Within BSE on r²SCAN, GeS2F12 (Pnnm) (element: S) is found to have a depth of the S K edge's first peak under the conduction band by the Bethe-Salpeter equation of 6.8 eV and a linear dichroism of the S K edge of 1.39 Mb.